Calculated properties

Sc11Rh4In9 in Cmmm was studied in r2SCAN, where its magnetic polarization J equals 0.021 T and its spin polarization at the Fermi level equals 1 %.

SrCa2MgNi in P4/mmm was studied in r2SCAN, where its magnetic polarization J equals 0.040 T and its spin polarization at the Fermi level equals -4 %.

Within r2SCAN+U, Rb2Ni3InF12 in R-3m is found to have a magnetic polarization J of 0.21 T and a spin polarization at the Fermi level of 100 %.

YScTa2Ge2 in P4mm was studied in r2SCAN, where its magnetic polarization J equals 0.12 T and its spin polarization at the Fermi level equals 33 %.

Within r2SCAN, FePd12Cu6 in R-3 is found to have a magnetic polarization J of 0.24 T and a spin polarization at the Fermi level of -39 %.

AgPdNpO6 in C2/c was studied in r2SCAN, where its magnetic polarization J equals 0.18 T and its spin polarization at the Fermi level equals 19 %.

Rb2NaCu2Cl6 in C2/m was studied in r2SCAN+rVV10, where its magnetic polarization J equals 0.039 T and its spin polarization at the Fermi level equals -100 %.

La2Sc2Si2O in I4/mmm was studied in r2SCAN, where its magnetic polarization J equals 0.13 T and its spin polarization at the Fermi level equals 38 %.